DFT results

r2SCAN on r2SCAN+rVV10 geometries run on α-cristobalite SiO2(101) with 4.9 single silanols per nm², C atom (in C9H23HfN3; bonded to 3 H and N; C-N 1.45 Å; one of 2 alike) of the adsorbed product of the step O-Hf(NEtMe)3* + H → O-Hf(NEtMe)2(NMeCHMe)* + H2 (earlier: Hf(NEtMe)4 binds at O-H and loses NEtMe as HNEtMe), coverage 0.61 per nm² (remark: the product may have lower forms) finished: Bader charge on C in the ground state = 0.38 e, Bader charge of C with the core hole (hole charge included) = -0.73 e, adsorbate's uptake of Bader electrons in response to core ionisation (overstates the charge transfer) = 0.09, max–min spread in initial-state C 1s chemical shifts among like atoms = 0.14 eV
RPBE//rev-vdW-DF2 run on dissociation of adsorbed Co(CO)3(NO) into adsorbed Co(CO)3 and NO on the Si-terminated CoSi2(111) surface (remark: the path may rise further; only an estimate, as no saddle converged; the reactant is unbound in this method, so this means little) finished: forward barrier Ea,fwd, referenced to the adsorbed reactant = 0.80 eV
r2SCAN+rVV10//rev-vdW-DF2 run on CCHCO adsorbed on Ir(111) precovered with 4.8 CH3C per nm², 1.03 nm² cell (remark: the same calculation in rev-vdW-DF2 missed its lab check on clean surfaces) finished: formation energy E_f with respect to gaseous CH4, H2O and H2 = 4.12 eV, adsorption energy difference from the bare surface (positive if weaker) = 0.26 eV
PBE0-D3(BJ)//ωB97X-D3(BJ) run on gas-phase ion-pair formation e⁻ + Mo(NtBu)2(OH) → Mo(NtBu)2⁺ + OH⁻ + e⁻ (remark: not checked against measurements) finished: 0 K thermochemical threshold energy = 9.28 eV
BEEF-vdW on rev-vdW-DF2 geometries run on (100) face of bare copper, ordered monolayer of the thiol C12H23F3S (R-SH → RS* + ½ H2, R = 12,12,12-trifluorododecyl), 3.16 molecules/nm², 1 per cell (remark: this kind of calculation missed its lab check; without the metal adatoms that real thiolates bind; such changes were mostly too negative) finished: change in work function after coating (Δφ) = -0.58 eV
LAK on r2SCAN geometries run on amorphous multicomponent oxide with In, Ga and Zn cations in a mole ratio of 1:1:2, O atom (bonded to 3 In; to 4 In without the defect; 3.79 Å from the defect) at an O vacancy (charge +2; the missing O was bonded to 2 In and 2 Zn; nearest metals Zn at 2.0 Å, In at 2.4 Å, In at 2.4 Å, Zn at 3.0 Å and Ga at 3.4 Å) (remark: such values missed their lab check; a learned potential made the glass; includes a lasting rearrangement of the glass) finished: nuclear quadrupole coupling constant C_Q of ¹⁷O = 4.24 MHz
DFT (r2SCAN) run on the bcc Mo(110) / AlAu2-terminated P21/m AuAl(101) junction, listed from the bottom up, matched at 13:3 surface cells, strained by up to 1.7%, each crystal's close-packed rows turned from the last one's by 6° (remark: this method missed its lab check; an idealized interface; a lower structure may exist) finished: Wa for AuAl over Mo = 2.99 J m-2
DFT-LDA run on P42/nmc tetragonal ZrO2, Ni on 6.25% of cation sites, compensating O vacancies on 3.12% of O sites, zero stress, one Zr30Ni2O62 special quasirandom structure (SQS) (remark: the same calculation in r2SCAN+rVV10 missed its lab check) finished: tr(ε^S)/3 (static, relative) = 36.3, lowest eigenvalue of the clamped static dielectric tensor = 22.0, intermediate principal clamped static permittivity ε^S = 39.4, maximum principal value of the clamped static dielectric tensor (constant strain) = 47.7
optB88-vdW//rev-vdW-DF2 run on the reaction cyclo[CH2CH2CH2CH2CH2CH]* → cyclo[CH2CH2CH2CH2CHCH]* + H* on Mo(111) (remark: the same calculation in rev-vdW-DF2 missed its lab check) finished: forward barrier Ea,fwd, referenced to the adsorbed reactant = 0.45 eV
PBE0-D3(BJ) run on the gas-phase reaction Ag(guan) → Ag + guan, guan: N,N'-diisopropyl-2-dimethylamidoguanidinato finished: shortest Ag-N distance to the leaving group in the reactant geometry = 2.247 angstrom, longest Ag-N bond length to the leaving ligand in the reactant = 2.255 angstrom, total Mayer-Wiberg bond order to the leaving ligand = 0.65, sum of Bader atomic charges over the leaving ligand in the reactant = -0.53 e, unrelaxed electronic dissociation energy = 244 kJ/mol
r2SCAN+rVV10 run on otherwise H-covered Si(110), band of the Ge-H stretch of GeH bonded to two Ge and two Si (one mode per cell) at the reacting site after the step GeH3* → GeH* + H2(g) (at two bonded surface atoms (Ge-GeH3 and Ge-H)), 1.3 nm² cell (remark: the product may have lower forms) finished: harmonic vibrational wavenumber ν̃ = 2036 cm⁻¹, Morse-corrected vibrational frequency = 1955 cm⁻¹, harmonic vibrational frequency upon H-to-D isotopic substitution = 1449 cm⁻¹
harmonic transition-state theory on rev-vdW-DF2 run on the reaction Al(CH3)(Cp)* → Al(CH3)* + (Cp)* on Al-terminated γ-TiAl(110) (remark: this method missed its lab check on barriers) finished: log10 kf(200 °C) in s⁻¹ = 9.9, log10 kf(300 °C) in s⁻¹ = 10.5, log10 kf(400 °C) in s⁻¹ = 10.8, log10 of the backward rate constant in site⁻¹ s⁻¹ at 300 °C and unit coverages = 7.2